interstitial H in amorphous Ga-Zn oxide (Ga:Zn = 1:2), mean over sites by HISS (remark: a learned potential made the glass; not checked against measurements; leaves out levels buried in the valence band, so may be too shallow; some of its traps are shallow in r2SCAN, and may ionise in a larger cell) → filled Kohn-Sham defect level relative to the conduction band minimum (charge -1, as a hydroxyl beside two trapped electrons) -1.69 eV